- 3C-SiC (F-43m), Au on Si's site, neutral, 3 unpaired electrons: HSE06 (partly with r2SCAN force constants) + T-matrix and Boltzmann transport (remark: the same calculation in r2SCAN missed its lab check; leaves out scattering by the defect's spin or reorientation; from a small supercell, whose images affect the defect strongly) defect concentration nd that lowers κL by 10% at 300 K 2.4e+18 cm⁻³, defect concentration nd that lowers κL by 50% at 300 K 3.9e+19 cm⁻³
- w-AlN, As substitutional on N, charge state +2, 2 unpaired electrons, free-carrier scattering neglected, directionally averaged: r2SCAN + T-matrix and Boltzmann transport (remark: this method missed its lab check on dopants that give free carriers; the defect's scattering is probably a little low; leaves out scattering by the defect's spin or reorientation; rough, as its electronic state depends on the k-points) defect concentration nd that lowers κL by 10% at 300 K 1.2e+18 cm⁻³, defect concentration nd that lowers κL by 50% at 300 K 2.2e+19 cm⁻³
- zinc-blende GeSi, Y substitutional on Si, ordered structure, charge state +1, off-center Y, free-carrier scattering neglected: HSE06 (partly with r2SCAN force constants) + T-matrix and Boltzmann transport (remark: the same calculation in r2SCAN missed its lab check on dopants that give free carriers; rough, as its electronic state depends on the k-points; the real, disordered material conducts heat much less well) defect concentration nd that lowers κL by 10% at 300 K 9.4e+17 cm⁻³, defect concentration nd that lowers κL by 50% at 300 K 1.5e+19 cm⁻³
- ZnInGaO₄ (R3m), vanadium substitutional on In, orientationally averaged, ordered configuration, +2 charge state, without scattering by free carriers: r2SCAN + T-matrix and Boltzmann transport (remark: this method missed its lab check on dopants that give free carriers; the defect's scattering is probably a little low; the change in the bonds probably reaches beyond the atoms calculated; the real, disordered material conducts heat much less well) defect concentration nd that lowers κL by 10% at 300 K 2.6e+19 cm⁻³, defect concentration nd that lowers κL by 50% at 300 K 5.3e+20 cm⁻³
- β-Si₃N₄ (P6₃/m), O in an interstitial position, charge state -2, free-carrier scattering neglected, directionally averaged: PBEsol (partly with r2SCAN force constants) + T-matrix and Boltzmann transport (remark: the same calculation in r2SCAN missed its lab check on dopants that give free carriers; the defect's scattering is probably a little low; this method makes the pure crystal's conductivity far too high; a defect's relative effect may be much too large) defect concentration nd that lowers κL by 10% at 300 K 9.1e+18 cm⁻³, defect concentration nd that lowers κL by 50% at 300 K 1.4e+20 cm⁻³
- bixbyite In₂O₃, Er substitutional on In, C2 site of the In sublattice, no net charge: HSE06 (partly with r2SCAN force constants) + T-matrix and Boltzmann transport (remark: the same calculation in r2SCAN missed its lab check) defect concentration nd that lowers κL by 10% at 300 K 3e+20 cm⁻³
- α-Al2O3 (R-3c), Sb on Al's site, charge +2, no free-carrier scattering, averaged over directions: r2SCAN + T-matrix and Boltzmann transport (remark: this method missed its lab check on dopants that give free carriers; the defect's scattering is probably a little low) defect concentration nd that lowers κL by 10% at 300 K 2.3e+19 cm⁻³, defect concentration nd that lowers κL by 50% at 300 K 3.8e+20 cm⁻³
- diamond (C), substitutional In, defect charge -1, carrier-phonon scattering not included: HSE06 (partly with r2SCAN force constants) + T-matrix and Boltzmann transport (remark: the same calculation in r2SCAN missed its lab check on dopants that give free carriers; from a small supercell, whose images affect the defect strongly) defect concentration nd that lowers κL by 10% at 300 K 1.1e+18 cm⁻³, defect concentration nd that lowers κL by 50% at 300 K 1.7e+19 cm⁻³